Calculated properties

r2SCAN gives a freestanding (0001) thin film (t = 0.52 nm) of Pd$_2$Al$_3$ (P-3m1, trigonal) (5 atomic planes, Al termination top and bottom, bulk-truncated d$_{12}$(Al–Pd) = 1.02 Å, 300 K, I ∥ [11-20]) (remark: not checked against measurements) a width-normalized ballistic conductance at ΔE$_F$ = -0.2 eV of 5.56 G₀/nm, a width-normalized ballistic conductance at ΔE$_F$ = -0.1 eV of 5.25 G₀/nm, a width-normalized ballistic conductance at ΔE$_F$ = +0.1 eV of 4.00 G₀/nm and a width-normalized ballistic conductance at ΔE$_F$ = +0.2 eV of 3.44 G₀/nm.
PBEsol + non-self-consistent spin-orbit coupling on rescaled r2SCAN geometries gives a freestanding (111) thin film (t = 0.78 nm) of OsAl (Pm-3m, cubic) (9-atomic-layer slab, Al termination on both surfaces, 300 K, current ∥ [1-21]) (remark: not checked against measurements) a width-normalized ballistic conductance at ΔE$_F$ = -0.2 eV of 7.13 G₀/nm, a width-normalized ballistic conductance at ΔE$_F$ = -0.1 eV of 7.16 G₀/nm, a width-normalized ballistic conductance at ΔE$_F$ = +0.1 eV of 6.93 G₀/nm and a width-normalized ballistic conductance at ΔE$_F$ = +0.2 eV of 5.58 G₀/nm.